Calculated properties

| compound | symmetry | system | functional | remark | result |
|---|---|---|---|---|---|
| Mg3Y2Co2 | Cmmm | +3.6% shear strain between [100] and [010] | HSE06 | - | density of states N(E) averaged over approximately EF ± 0.2 eV 0.339 states/eV per atom; E_strain 3.036 meV atom⁻¹; shear stress τ 1.144 GPa |
| La3CuO6 | P2/m | - | PBEsol | without LO-TO splitting | maximum zone-center phonon frequency (no LO-TO splitting) 603 1/cm |
| Ca4 Mg1 S1 Te4 | Immm | - | HSE06 | - | a-axis lattice constant 4.286 Å; b 6.296 Å; length of lattice vector c 21.87 Å; crystal density 4.093 g/cm³; average nearest-neighbour interatomic distance 2.988 Å |
| magnesium orthotitanate | Imma | under biaxial strain of -1.6% in the (010) plane | PET-OMAD-S (machine-learned potential) | - | E_strain 4.945 meV atom⁻¹; half-trace of the in-plane stress tensor (compression negative) -4.551 GPa |
| Sc₄FeCo intermetallic | P4/mmm | - | PBEsol+SOC | - | density of states N(E) averaged over approximately EF ± 0.2 eV 0.700 states/eV per atom; largest single-site spin moment (m_max) 0.662 Bohr magnetons; largest orbital moment magnitude on any atom 0.031 Bohr magnetons |
| ferric selenide | R3̄ | in the Fe₂S₃ lattice | PBEsol+DMFT | - | maximum long-time d-shell magnetic moment in the paramagnetic phase 0.531 Bohr magnetons; largest instantaneous d-shell moment m_inst 1.685 Bohr magnetons; m*/m_band 1.502 |
| C₈H₆N₂O₂S₄ | P1̄ | - | HSE06+D3(BJ) | - | formation energy per atom -0.18 eV/atom |
| IrNi₅ intermetallic | P6̄2m | - | r2SCAN | - | volume per atom 11.3 Å³/atom |